First-principles data

According to DFT-HSE06, BeHg₃Se₄ (I4̄2m) has a calculated direct band gap of 0.76 eV, a calculated SOC-corrected band gap of 0.64 eV, a crystallographic density Dx of 7.49 g/cm³ and an energy above the convex hull of competing phases of 29 meV atom⁻¹.
At the r2SCANh level, Li₃SbO₄ (P2/c) shows a net spin moment of 0.00 μB per atom.
At the G₀W₀@r2SCAN level, PaRb₂F₇ (C2/c) shows a calculated direct–fundamental quasiparticle gap difference (G₀W₀, electron–hole interaction neglected) of 0.03 eV.
At the r2SCAN+rVV10 level, ZnCu₂GeTe₂S₂ (C2) shows a crystallographic density Dx of 5.46 g/cm³, an energy above the convex hull of competing phases of 56 meV atom⁻¹ and a cohesive energy per atom of 3.48 eV per atom.
At the Boltzmann transport with scattering in proportion to the density of states (r2SCAN's bands fitted to HSE06's, with spin-orbit coupling) level, chalcopyrite SnMgP₂ (temperature: 900, bands: hse06, doping: 20) shows a thermopower at 900 K for electron doping of 10²⁰ cm⁻³ in the DOS scattering model of -41 uV/K and a thermopower at p = 10²⁰ cm⁻³ and T = 900 K with a scattering rate proportional to the density of states of 224 uV/K.
According to DFT-r2SCAN, the (120) BeCdS₂ surface (Pna2₁) has a specific surface energy of 0.50 J/m2.
According to r2SCAN+rVV10, ZrBiO₄ (P1̄) has a formation energy of -2.45 eV per atom.
According to TASK, Ca2InPN4 (P21) has a calculated difference between the minimum direct gap and the fundamental gap with the TASK functional of 0.01 eV.
At the r2SCAN+D4 level, Bi4TeS2 (R-3m) shows a crystallographic density Dx of 7.97 g/cm³, an energy above the convex hull of competing phases of 64 meV atom⁻¹ and an electronic density of states at the Fermi level N(EF) of 0.06 per eV per atom. Measurements on it find a density of 8.1 g/cm³ (joseite).
According to Boltzmann equation in r2SCAN, Nb₂BaO₆ (Pbam) has a r2SCAN BTE coherent share of κ_lat at 300 K of 15.28 %, a ratio of κL in the most conductive direction to that in the least conductive at 300 K (Boltzmann transport, r²SCAN) of 3.60, a r2SCAN phonon thermal conductivity κph in the direction of poorest heat conduction at 300 K of 2.04 W m⁻¹ K⁻¹, a mean fractional phonon linewidth at T = 300 K from r²SCAN Boltzmann transport calculations of 3.69 % and a r2SCAN BTE lattice thermal conductivity at 300 K, averaged over x, y and z of 3.91 W m⁻¹ K⁻¹.
According to r2SCAN+U, NiGeO₃ (R3c) has a max. atomic moment of 1.68 μ_B, a μ_0M_s of 0.00 T and a ferromagnetic stabilization energy relative to the lowest competing magnetic order of -2 meV per magnetic atom.
At the PBE0 level, X1-La₂SiO₅ shows an optical permittivity ε_opt of 3.42, a frequency of the lowest-lying optic mode at the zone centre of 87 cm-1 and a maximum phonon frequency ω_max at Γ (with NAC) of 1043 cm-1.
According to DFT-r2SCAN, GaPt₄Fe₃ (Pmmm) has a crystallographic density Dx of 14.96 g/cm³, an energy above the convex hull of competing phases of 31 meV atom⁻¹, a cohesive energy per atom of 5.33 eV per atom and an electronic density of states at the Fermi level N(EF) of 0.46 per eV per atom.
According to DFT-r2SCAN, the (101) MgSb₂O₆ surface (P4₂/mnm) has a specific surface energy of 1.60 J/m2.
According to DFT-r2SCAN, CuHfGe₂ (P4/nmm) has a V/N of 16.1 Å^3/atom.
According to DFT-r2SCAN, SnPtO₄ (P2/m) has a calculated direct band gap of 0.46 eV.